Simulation summary

Compound, Symmetry, System, Method, Remark, Mean electron mass [m_e], measured
antifluorite Li2Se, -, -, DFT (LDA), -, 0.36, -
antifluorite Na2Se, Fm-3m, -, DFT (LDA), -, 0.22, -
NaInO2, R-3m, -1.5% axial strain in the [0001] direction, PBE+D3(BJ), -, 0.28, -
KN3, R-3m, -, mBJ, -, 1.83, -
FeAs2, Pnnm, -, rSCAN, -, 1.58, -
CdAs2, I4122, at 1.5 GPa, DFT-PBE, doubtful: the gap is so narrow that the bands may be inverted, 0.19, CdAs2 (I4122) at ambient pressure: electron mass = 0.2 m_e
ScYN2, R3m, in the unit cell of ScInN2, DFT-PBEsol, -, 0.94, -
NaNCO, R3m, -, DFT (LDA), -, 0.64, -
BN, P-6m2, (0001) plane strained biaxially by -3%, optB88-vdW, -, 0.76, -
cubic perovskite CsCaBr3, -, -, DFT-PBEsol, -, 0.33, -
InCl, Fm-3m, -, TASK, -, 0.36, -
HfSiC2, R3m, -2% uniaxial strain along [0001], optB88-vdW, doubtful, 0.67, -
rock-salt CaSe, Fm-3m, -, GLLB-SC, -, 0.40, -
GeC, R-3m, +1.2% axial strain in the [0001] direction, GLLB-SC, -, 0.30, -
cubic Li3Sb, -, +3.6% shear deformation between [001] and [110], DFT-PBEsol, "doubtful: differences from other cells or methods may come from unequal k-meshes, smearings or other settings", 0.36, -
ordered KI0.25Cl0.75, Pm-3m, -, PBE+D3(BJ), -, 0.42, -
RbN3, P4/mmm, at 4 GPa, DFT (LDA), -, 0.57, -
B1 MgS, -, at 10 GPa, DFT-PBE, -, 0.34, -
ordered Ga0.5Al0.5P, I-42d, -, DFT (LDA), doubtful, 0.34, -
BeHgS2, R3m, -, LAK, -, 0.19, -
stishovite (SiO2), P42/mnm, -, DFT (LDA), -, 0.45, "SiO2 (amorphous): electron mass = 0.5 m_e (film, tunnelling effective mass, thermally grown thin oxide, Fowler-Nordheim tunnelling)"
Sc2InN3, I4/mmm, +1.5% biaxial strain in the (001) plane, r²SCAN+rVV10, -, 0.35, -
rocksalt SrS, -, -, DFT-PBE, -, 0.41, -
CaMg2As2, P-3m1, -, DFT-PBEsol, -, 0.36, -